Calculated properties

In$_2$Ag$_3$La$_4$ (No. 12) was studied in r2SCAN, where its field gradient Vzz (In) equals -3.16 ×10²¹ V/m², its field gradient's asymmetry (In) equals 0.55, its quadrupole coupling size (In) equals 58.9 MHz and its highest NQR line (In) equals 9.58 MHz.

NpPbLi$_2$Cl$_8$ (No. 2) was studied in r2SCAN+U, where its field gradient Vzz (Li) equals 0.084 ×10²¹ V/m², its field gradient's asymmetry (Li) equals 0.18, its quadrupole coupling size (Li) equals 0.081 MHz, its highest NQR line (Li) equals 0.041 MHz, its field gradient Vzz (Pb) equals -20.2 ×10²¹ V/m² and its field gradient's asymmetry (Pb) equals 0.86.

Zr6PtAs2 (P-62m) was studied in r2SCAN, where its field gradient Vzz (As) equals 0.07 ×10²¹ V/m², its field gradient's asymmetry (As) equals 0.00, its quadrupole coupling size (As) equals 0.536 MHz and its highest NQR line (As) equals 0.268 MHz.

Pd$_2$LaGeP (No. 107) was studied in r2SCAN, where its field gradient Vzz (La) equals -1.01 ×10²¹ V/m², its field gradient's asymmetry (La) equals 0.00, its quadrupole coupling size (La) equals 5.03 MHz, its highest NQR line (La) equals 1.08 MHz, its field gradient Vzz (Ge) equals 6.35 ×10²¹ V/m² and its field gradient's asymmetry (Ge) equals 0.00.

Within r2SCAN+rVV10, C6H8Cl2N2Pd (P2/c) is found to have a field gradient Vzz (N) of -3.86 ×10²¹ V/m², a field gradient's asymmetry (N) of 0.77, a quadrupole coupling size (N) of 1.91 MHz, a highest NQR line (N) of 1.80 MHz, a field gradient Vzz (Cl) of 15.9 ×10²¹ V/m² and a field gradient's asymmetry (Cl) of 0.25.

Ca2Ag3Al4Sn (P-4m2) was studied in r2SCAN, where its field gradient Vzz (Ca) equals 1.76 ×10²¹ V/m², its field gradient's asymmetry (Ca) equals 0.32, its quadrupole coupling size (Ca) equals 1.74 MHz, its highest NQR line (Ca) equals 0.369 MHz, its field gradient Vzz (Sn) equals -7.01 ×10²¹ V/m² and its field gradient's asymmetry (Sn) equals 0.00.

Within r2SCAN, Ba2Pd6AgGe (C2/m) is found to have a field gradient Vzz (Ba) of 1.36 ×10²¹ V/m², a field gradient's asymmetry (Ba) of 0.32, a quadrupole coupling size (Ba) of 7.77 MHz, a highest NQR line (Ba) of 3.95 MHz, a field gradient Vzz (Ag) of -14.7 ×10²¹ V/m² and a field gradient's asymmetry (Ag) of 0.29.

Within r2SCAN+rVV10, C$_{18}$H$_{14}$ClN$_3$ (No. 2) is found to have a field gradient Vzz (Cl) of 33.7 ×10²¹ V/m², a field gradient's asymmetry (Cl) of 0.07, a quadrupole coupling size (Cl) of 66.6 MHz and a highest NQR line (Cl) of 33.3 MHz.

Within r2SCAN, Ba2ZnF6 (I4/mmm) is found to have a field gradient Vzz (Ba) of 1.16 ×10²¹ V/m², a field gradient's asymmetry (Ba) of 0.00, a quadrupole coupling size (Ba) of 6.64 MHz, a highest NQR line (Ba) of 3.32 MHz, a field gradient Vzz (Zn) of -5.77 ×10²¹ V/m² and a field gradient's asymmetry (Zn) of 0.00.

Within r2SCAN, Ru$_5$FeNb$_6$ (No. 12) is found to have a field gradient Vzz (Fe) of -1.31 ×10²¹ V/m² and a field gradient's asymmetry (Fe) of 0.90.

Within r2SCAN, LiTl3Te2S6 (C2/m) is found to have a field gradient Vzz (Li) of -0.035 ×10²¹ V/m², a field gradient's asymmetry (Li) of 0.32, a quadrupole coupling size (Li) of 0.034 MHz, a highest NQR line (Li) of 0.017 MHz, a field gradient Vzz (Te) of -2.59 ×10²¹ V/m² and a field gradient's asymmetry (Te) of 0.27.

W$_2$TlCsO$_8$ (No. 164) was studied in r2SCAN, where its field gradient Vzz (W) equals 3.77 ×10²¹ V/m² and its field gradient's asymmetry (W) equals 0.00.

Within r2SCAN, Rh$_8$Ca$_3$Sr (No. 160) is found to have a field gradient Vzz (Sr) of -0.05 ×10²¹ V/m², a field gradient's asymmetry (Sr) of 0.28, a quadrupole coupling size (Sr) of 0.367 MHz and a highest NQR line (Sr) of 0.061 MHz.

NaAsTeO5 (P-1) was studied in r2SCAN, where its field gradient Vzz (Na) equals -0.74 ×10²¹ V/m², its field gradient's asymmetry (Na) equals 0.91, its quadrupole coupling size (Na) equals 1.87 MHz, its highest NQR line (Na) equals 1.05 MHz, its field gradient Vzz (As) equals -8.89 ×10²¹ V/m² and its field gradient's asymmetry (As) equals 0.22.

Within r2SCAN, Al$_4$Pd$_3$La$_2$Si (No. 115) is found to have a field gradient Vzz (La) of 6.82 ×10²¹ V/m², a field gradient's asymmetry (La) of 0.84, a quadrupole coupling size (La) of 34.0 MHz, a highest NQR line (La) of 6.73 MHz, a field gradient Vzz (Si) of -4.24 ×10²¹ V/m² and a field gradient's asymmetry (Si) of 0.00.

BiCa$_2$Rb$_2$P (No. 99) was studied in r2SCAN+rVV10, where its field gradient Vzz (Ca) equals -2.40 ×10²¹ V/m², its field gradient's asymmetry (Ca) equals 0.61, its quadrupole coupling size (Ca) equals 2.36 MHz, its highest NQR line (Ca) equals 0.487 MHz, its field gradient Vzz (Bi) equals 18.4 ×10²¹ V/m² and its field gradient's asymmetry (Bi) equals 0.00.

IrMnPbO$_6$ (No. 163) was studied in r2SCAN+U, where its field gradient Vzz (Pb) equals -11.7 ×10²¹ V/m², its field gradient's asymmetry (Pb) equals 0.00, its field gradient Vzz (Mn) equals 0.97 ×10²¹ V/m², its field gradient's asymmetry (Mn) equals 0.00, its quadrupole coupling size (Mn) equals 7.75 MHz and its highest NQR line (Mn) equals 2.32 MHz.

Sr$_3$Ba$_3$Sb$_4$As$_2$ (No. 189) was studied in r2SCAN+rVV10, where its field gradient Vzz (Ba) equals -3.81 ×10²¹ V/m², its field gradient's asymmetry (Ba) equals 0.35, its quadrupole coupling size (Ba) equals 21.7 MHz, its highest NQR line (Ba) equals 11.1 MHz, its field gradient Vzz (Sr) equals -1.48 ×10²¹ V/m² and its field gradient's asymmetry (Sr) equals 0.88.

Within r2SCAN, Ti5Mn4Sn (P4/mmm) is found to have a field gradient Vzz (Sn) of -7.90 ×10²¹ V/m² and a field gradient's asymmetry (Sn) of 0.00.

Within r2SCAN, RhSrAtO$_6$ (No. 149) is found to have a field gradient Vzz (Sr) of -5.25 ×10²¹ V/m², a field gradient's asymmetry (Sr) of 0.00, a quadrupole coupling size (Sr) of 38.8 MHz, a highest NQR line (Sr) of 6.46 MHz, a field gradient Vzz (Rh) of 0.97 ×10²¹ V/m² and a field gradient's asymmetry (Rh) of 0.00.

Within r2SCAN, GaZn$_2$Ba (No. 38) is found to have a field gradient Vzz (Ga) of -3.40 ×10²¹ V/m², a field gradient's asymmetry (Ga) of 0.88, a quadrupole coupling size (Ga) of 14.1 MHz and a highest NQR line (Ga) of 7.89 MHz.

Within r2SCAN, Ga$_6$RuNi$_5$ (No. 65) is found to have a field gradient Vzz (Ru) of -1.47 ×10²¹ V/m², a field gradient's asymmetry (Ru) of 0.72, a quadrupole coupling size (Ru) of 16.3 MHz and a highest NQR line (Ru) of 4.53 MHz.

RhAsSe (No. 29) was studied in r2SCAN, where its field gradient Vzz (Rh) equals -3.71 ×10²¹ V/m², its field gradient's asymmetry (Rh) equals 0.23, its field gradient Vzz (As) equals 23.5 ×10²¹ V/m², its field gradient's asymmetry (As) equals 0.00, its quadrupole coupling size (As) equals 177 MHz and its highest NQR line (As) equals 88.3 MHz.

CuLaAsP (No. 44) was studied in r2SCAN, where its field gradient Vzz (La) equals 4.32 ×10²¹ V/m², its field gradient's asymmetry (La) equals 0.53, its quadrupole coupling size (La) equals 21.5 MHz, its highest NQR line (La) equals 4.48 MHz, its field gradient Vzz (Cu) equals -1.19 ×10²¹ V/m² and its field gradient's asymmetry (Cu) equals 0.29.